the reaction HCOOH* → COOH* + H* on Rh(211) precovered with 2.8 CH2CHCH2 per nm² (1.07 nm² cell) was studied in r²SCAN+rVV10//rev-vdW-DF2 (remark: the same calculation in rev-vdW-DF2 missed its lab check on clean surfaces' barriers; the layer rearranges into a higher form than its reference, and a lower one may exist; the slab's lower magnetic state isn't used), where its forward activation barrier from the adsorbed reactant equals 0.21 eV, its ETS − E(separately adsorbed products) equals 1.01 eV and its transition-state destabilization relative to the clean surface, both energies referenced to the gas (positive = less stable) equals 0.54 eV.
the elementary step WOCl₄* → WCl₄* + O* on the Si termination of tetragonal WSi₂(112) at 18.5 nm⁻² W precoverage (supercell area of 1.24 nm²) was studied in RPBE//rev-vdW-DF2 (remark: an adsorbed state may be short-lived; it may split as it lands; the barrier may be far too high, as the path may not begin at the reactant's lowest pose; the saddle has no imaginary mode on a rigid slab; the layer is metastable; further bonds break past the saddle), where its forward activation barrier from the adsorbed reactant equals 0.53 eV.
the decomposition of NiF₂* into NiF* and F* over Ni/Si-terminated NiSi(010) (lattice constants ordered b < a < c) was studied in RPBE//rev-vdW-DF2, where its forward activation barrier from the adsorbed reactant equals 0.08 eV.
Within RPBE//rev-vdW-DF2, the reaction Ni(tmeda)(C2H5)Cl* → Ni(tmeda)(C2H4)Cl* + H* on Al-terminated NiAl(100) (tmeda: tetramethylethylenediamine) (remark: a bond is so stretched that an adsorbate may be little more than its pieces; a pose with a barely broken bond is lower; the path may rise further; only an estimate, as no saddle converged; the top lies below the separated reactants or products) is found to have a forward activation barrier from the adsorbed reactant of -0.10 eV.
Si₂H₆(ads) → SiH₃SiH₂(ads) + H(ads) on Si-terminated Mo₃Si(110), CO-precovered at 3.0 nm⁻² (supercell area of 1.35 nm²) was studied in RPBE//rev-vdW-DF2 (remark: an adsorbate has partly split; the saddle has no imaginary mode on a rigid slab), where its forward activation barrier from the adsorbed reactant equals 0.06 eV and its ETS − E(separately adsorbed products) equals 0.39 eV.
the reaction CoCp(CO)2* → Co(CO)2* + (Cp)* on Si-terminated CoSi2(111) precovered with 2.7 N(CH3)2 per nm² (supercell area of 1.49 nm²) was studied in rev-vdW-DF2 (remark: this method missed its lab check on clean surfaces' barriers; a lower path may have been missed; the saddle is mainly another motion than the bond's breaking; DFT didn't follow the whole path), where its forward activation barrier from the adsorbed reactant equals 1.04 eV and its Ea,app (from the gas-phase reactant) equals -0.17 eV.
Within r²SCAN+rVV10//rev-vdW-DF2, the elementary step HfH(NH)* → Hf(NH)* + H* at the Hf/N-terminated (100) surface of HfN (remark: the same calculation in rev-vdW-DF2 missed its lab check) is found to have a forward activation barrier from the adsorbed reactant of 1.10 eV.
CH₃OH* dissociation to CH₃O* + H* on Cl/Ir(111) with 7.8 Cl atoms/nm² (supercell area of 1.03 nm²) was studied in RPBE//rev-vdW-DF2 (remark: the layer rearranges into a higher form than its reference, and a lower one may exist; the search may have missed a lower arrangement of the layer; the reactant is unbound in this method, so this means little), where its forward activation barrier from the adsorbed reactant equals 1.50 eV.
the reaction Pt(CH2CHCH2)2* → Pt(CH2CHCH2)* + CH2CHCH2* on Si-terminated PtSi(011) (axes b < a < c) precovered with 17.7 Pt per nm² (supercell area of 1.58 nm²) was studied in RPBE//rev-vdW-DF2 (remark: the surface itself rearranges), where its forward activation barrier from the adsorbed reactant equals 0.11 eV and its Ea,app (from the gas-phase reactant) equals -1.40 eV.
the elementary step CH₂NH₂* → CHNH₂* + H* at the Al/Ru-terminated (110) surface of RuAl was studied in optB88-vdW//rev-vdW-DF2 (remark: the same calculation in rev-vdW-DF2 missed its lab check), where its forward activation barrier from the adsorbed reactant equals 0.41 eV.
Within optB88-vdW//rev-vdW-DF2, the reaction SiHCl3* → SiCl3* + H* on Co/Si-terminated CoSi(100) precovered with 20.5 Co per nm² (1.17 nm² cell) (remark: the same calculation in rev-vdW-DF2 missed its lab check on clean surfaces' barriers; it may split as it lands; the path may rise further; only an estimate, as no saddle converged; further bonds break past the saddle) is found to have a forward activation barrier from the adsorbed reactant of 0.38 eV.
Within optB88-vdW//rev-vdW-DF2, CH₃CH₂I(ads) → CH₂CH₂I(ads) + H(ads) on chd-precovered (1.9 nm⁻²) Ru(0001) (1.59 nm² cell, chd: 1,3-cyclohexadiene) (remark: the same calculation in rev-vdW-DF2 missed its lab check on clean surfaces' barriers; only an estimate, as no saddle converged; a reactant or product has no intact minimum; further bonds break past the saddle) is found to have a forward activation barrier from the adsorbed reactant of 1.15 eV.
Within rev-vdW-DF2, SiH₃Cl(a) → SiH₃(a) + Cl(a) on Si-terminated NbSi₂(101̄2) predosed to a coverage of 16.3 F atoms/nm² (supercell area of 1.53 nm²) (remark: this method missed its lab check on clean surfaces' barriers; the surface itself rearranges; an adsorbed state may be short-lived; it may split as it lands; the layer has a lower arrangement that the search missed; the barrier may be too high, as the path starts above the reactants' lowest state; the saddle has no imaginary mode on a rigid slab; the layer rearranges into a higher form than its reference, and a lower one may exist; may include a further rebuilding of the surface) is found to have a forward activation barrier from the adsorbed reactant of 3.41 eV.
the reaction ScCp2Cl* → ScCp2* + Cl* on Al/Sc-terminated Al3Sc(111) precovered with 6.9 CH3 per nm² (supercell area of 2.03 nm²) was studied in rev-vdW-DF2 (remark: this method missed its lab check on clean surfaces' barriers), where its forward activation barrier from the adsorbed reactant equals 1.05 eV and its Ea,app (from the gas-phase reactant) equals 0.28 eV.
cyclo[C(CH₃)CH₂CH₂CH₂CH]* → cyclo[C(CH₃)CH₂CH₂CHCH]* + H* on the Si-terminated ZrSi₂(021) surface (axes c < a < b) was studied in r²SCAN+rVV10//rev-vdW-DF2 (remark: the same calculation in rev-vdW-DF2 missed its lab check), where its forward activation barrier from the adsorbed reactant equals 1.06 eV and its Ea,app (from the gas-phase reactant) equals -0.17 eV.
Within optB88-vdW//rev-vdW-DF2, SiH₃N(CH₃)₂(ads) → SiH₂N(CH₃)₂(ads) + H(ads) on Si-terminated NiSi₂(111), CH₂CHCH₂-precovered at 5.2 nm⁻² (supercell area of 1.15 nm²) (remark: the same calculation in rev-vdW-DF2 missed its lab check on clean surfaces' barriers; the surface itself rearranges; the layer has a lower arrangement that the search missed; the search may have missed a lower arrangement of the layer; the barrier may be too low, as DFT didn't follow the whole path) is found to have a forward activation barrier from the adsorbed reactant of 2.09 eV.
Within rev-vdW-DF2, the reaction Al(dmap)I* → Al(dmap)* + I* on Al-terminated Ni2Al3(10-11) (dmap: 1-dimethylamino-2-propoxide) (remark: this method missed its lab check) is found to have a forward activation barrier from the adsorbed reactant of 0.26 eV.
Within r²SCAN+rVV10//rev-vdW-DF2, the reaction Ti(C6H6)* → Ti(cyclo[CCHCHCHCHCH])* + H* on Si/Ti-terminated C54-TiSi2(131) (axes a < b < c) (remark: the same calculation in rev-vdW-DF2 missed its lab check) is found to have a forward activation barrier from the adsorbed reactant of 0.98 eV.
the surface reaction ZrHCl₃* → ZrCl₃* + H* on aluminum-terminated D023-ZrAl₃(110) was studied in optB88-vdW//rev-vdW-DF2 (remark: the same calculation in rev-vdW-DF2 missed its lab check), where its forward activation barrier from the adsorbed reactant equals 0.74 eV.
SiCl₂OH(a) → SiCl₂(a) + OH(a) at the Si-terminated Mo₅Si₃(110) surface was studied in r²SCAN+rVV10//rev-vdW-DF2 (remark: the same calculation in rev-vdW-DF2 missed its lab check), where its forward activation barrier from the adsorbed reactant equals 0.63 eV.
the reaction SiCH3* → CH3* + Si* on Si-terminated IrSi(011) (axes b < a < c) precovered with 12.7 Si per nm² (1.57 nm² cell) was studied in r²SCAN+rVV10//rev-vdW-DF2 (remark: the same calculation in rev-vdW-DF2 missed its lab check on clean surfaces' barriers; the surface itself rearranges), where its forward activation barrier from the adsorbed reactant equals 1.90 eV and its ETS − E(separately adsorbed products) equals 2.12 eV.
the reaction Al(CH3)3* → Al(CH3)2* + CH3* on Al-terminated γ-TiAl(110) precovered with 17.5 Al per nm² (supercell area of 1.37 nm²) was studied in RPBE//rev-vdW-DF2 (remark: an adsorbed state may be short-lived), where its forward activation barrier from the adsorbed reactant equals 0.01 eV and its ETS − E(separately adsorbed products) equals 0.23 eV.
the reaction Cu(iPr-amd)* → Cu(CH3CH(CH3)NC(CH3)NC(CH3)CH3)* + H* on Al/Cu-terminated θ-CuAl2(101) (iPr-amd: N,N'-diisopropylacetamidinate) was studied in RPBE//rev-vdW-DF2, where its forward activation barrier from the adsorbed reactant equals 1.47 eV and its Ea,app (from the gas-phase reactant) equals -1.19 eV.
Within RPBE//rev-vdW-DF2, the reaction N2O* → N2* + O* on Mo(110) precovered with 8.9 Cl per nm² (1.12 nm² cell) (remark: the layer rearranges into a higher form than its reference, and a lower one may exist; an adsorbed state may be short-lived; the barrier may be far too high, as the path may not begin at the reactant's lowest pose; the reactant is unbound in this method, so this means little) is found to have a forward activation barrier from the adsorbed reactant of 0.59 eV.
the reaction Al(CH3)ClI* → Al(CH3)I* + Cl* on Al/Cu-terminated η2-CuAl(001) (axes b < c < a) was studied in RPBE//rev-vdW-DF2, where its forward activation barrier from the adsorbed reactant equals 0.41 eV and its Ea,app (from the gas-phase reactant) equals -0.86 eV.
Within rev-vdW-DF2, the reaction Hf(cyclo[CCHCHCHCH])Cl3* → HfCl3* + cyclo[CCHCHCHCH]* on Si-terminated HfSi(210) (axes b < c < a) (remark: this method missed its lab check; an adsorbate's ring lies on the surface, and has nearly left its metal; the saddle has no imaginary mode on a rigid slab) is found to have a forward activation barrier from the adsorbed reactant of 0.32 eV.
Within optB88-vdW//rev-vdW-DF2, the surface step SiH₃CH₃* → CH₃* + SiH₃* on Si-terminated tetragonal MoSi₂(112) with a preadsorbed Mo coverage of 19.4 nm⁻² (supercell area of 1.24 nm²) (remark: the same calculation in rev-vdW-DF2 missed its lab check on clean surfaces' barriers; an adsorbed state may be short-lived; it may split as it lands) is found to have a forward activation barrier from the adsorbed reactant of 0.56 eV.
Within optB88-vdW//rev-vdW-DF2, the reaction H₂* → 2 H* on I-precovered (8.6 nm⁻²), Al-terminated Al₃Ti(110) (supercell area of 1.4 nm²) (remark: the same calculation in rev-vdW-DF2 missed its lab check on clean surfaces' barriers; the surface itself rearranges; the layer rearranges into a lower form than its reference; the layer has a lower arrangement that the search missed; counts from the reactant's rearranged layer; the top may be too high, as its layer is in a higher form than the reactant's; the search may have missed a lower arrangement of the layer; may include a further rebuilding of the surface; a lower path may have been missed; DFT didn't follow the whole path) is found to have a forward activation barrier from the adsorbed reactant of 1.41 eV.